Computed values

mBJ run on S3Se2Zn5 in R3m finished: mean electron effective mass = 0.24 m_e
HISS run on Mo4Cu3 in Fmmm, +2.4% uniaxial strain along [001] finished: theoretical band gap = 0.00 eV